Simulation summary

r2SCAN meta-GGA predicts that Y3SbO7 in Cmcm has a splitting of the top two valence bands of 0.13 eV.

r2SCAN meta-GGA gives Pd₁₂W in Im3̄ an average Bader volume per W atom of 12.2 Å^3 and an average Bader volume per Pd atom of 15.8 Å^3.

r2SCAN meta-GGA predicts that B₆Nb₄V in Cmmm has an ε″ (interband, 3 eV) of 15 and an ε″ (interband, 5 eV) of 13.

r2SCAN meta-GGA gives Hf2ZrNi9 in P4/mmm an average Bader volume per Hf atom of 11.9 Å^3, an average Bader volume per Zr atom of 11.9 Å^3 and an average Bader volume per Ni atom of 12.9 Å^3.